First-principles data

Q: What does hybrid DFT (HSE06) give for SrThBr6 [C2/m]?
A: The calculated smallest direct gap is 5.13 eV, the calculated band gap with SOC is 4.94 eV and the calculated minimum vertical band gap in the presence of SOC is 5.07 eV.

Q: What does DFT (r2SCAN) give for TaW3 [Cmmm]?
A: The G is 129 GPa, the modulus of elasticity is 337 GPa, the Poisson ratio (ν) is 0.31, the D_calc is 18.6 g/cm^3, the bulk modulus (K) is 289 GPa and the universal anisotropic index is 0.08.